DFT results

r²SCAN+rVV10//rev-vdW-DF2 predicts that Ti(NH)F<sub>4</sub>* → Ti(HF)NF<sub>3</sub>* on N/Ti-terminated TiN(100) (remark: the same calculation in rev-vdW-DF2 missed its lab check) has a reaction barrier measured from the adsorbed reactant of 1.95 eV.

r2SCAN gives NaCl-type yttrium monosulfide (remark: not checked against measurements) an electron-phonon coupling constant λ of 0.712, a transport EPC constant λ<sub>tr</sub> of 1.01 and an ω<sub>ln</sub> (log-averaged phonon frequency) of 14.6 meV.

transition-state theory on r²SCAN+rVV10 gives the reaction O-H* + MoCl5 → O-MoCl4* + HCl at a full inhibitor layer of butanethiol (bound by BuSH + OH* → C4H9S* + H2O; 3.0 per nm²) on hydroxylated m-ZrO<sub>2</sub>(-111) with 4.5 bridging OH/nm² (lateral cell area 1.33 nm², under 10 Pa of gas) (remark: not checked against measurements; from a constrained structure, not a true saddle; with estimated vibrations) a log10(ν / s⁻¹) of the reaction out of the adsorbed state at 400 °C of 13.6 and a lg(k/s⁻¹) for the reaction starting from the adsorbed state, 400 °C of -0.1.

r²SCAN+rVV10 gives tetrakis(dimethylamido)hafnium adsorbed on a full inhibitor layer of 1,2,4-triazole (bound by triazole + OH* → C2H2N3* + H2O; 4.2 per nm²) on amorphous HfO<sub>2</sub> with 6.7 OH per 100 Å² of surface (1.19 nm² surface unit cell) (remark: one patch of a glass that a learned potential made) a d<sub>min</sub>(Hf_molecule–N_inhibitor) of 2.44 angstrom, a precursor Hf height above the top non-hydrogen atom of the undisturbed layer of 1.5 angstrom and a net charge of the adsorbed molecule by Bader charge analysis of 0.02 e.

r2SCAN gives vanadium on the Ga site in zinc-blende gallium arsenide (charge q = 0, 2S = 2) an off-center displacement of V of 0.00 angstrom.

ωB97M-V/SMD//B3LYP-D4 gives neutral Si–N hydrolysis of Si(NH<sub>2</sub>)<sub>2</sub>(OH)-N(SiH<sub>3</sub>)<sub>2</sub> (Si3N4 cluster model) in water (microsolvated by 3 additional waters, in pure water, associative channel) (remark: this method missed its lab check; the change with temperature is unreliable; probably overstates the barrier, as another protonated group would leave first; ωB97M-V's Si-N barriers are far below those from measured etch rates) a Δ‡G at 80 °C (greatest increase from the reactants or any preceding local minimum, counting those off the path) of 76.5 kJ/mol, a log₁₀(k<sub>TST</sub>/s⁻¹) per bond (pure H₂O, 80 °C) of 1.5, a Δ‡G at 160 °C (greatest increase from the reactants or any preceding local minimum, counting those off the path) of 85.0 kJ/mol and a log₁₀(k<sub>TST</sub>/s⁻¹) per bond (pure H₂O, 160 °C) of 2.7.

PBEsol predicts that ordered Ga-for-Al substitution (1 per 4 Al sites) in aluminum nitride (No. 186) (hexagonal wurtzite, P3m1-symmetric Al<sub>3</sub>GaN<sub>4</sub> cell with no net charge, containing pure Ga (0001) atomic layers) has a mean lattice parameter ⟨a⟩ (host-cell basis) of 3.131 angstrom and an average lattice parameter c referred to the host unit cell of 5.043 angstrom.

optB88-vdW//rev-vdW-DF2 predicts that the HCOOH adsorbate on Ru(10-11) (remark: the same calculation in rev-vdW-DF2 missed its lab check on binding energies) has a harmonic ΔG<sub>ads</sub> at 200 °C, 10 Pa of 0.27 eV, a harmonic ΔG<sub>ads</sub> at 300 °C, 10 Pa of 0.55 eV and a harmonic ΔG<sub>ads</sub> at 400 °C, 10 Pa of 0.82 eV.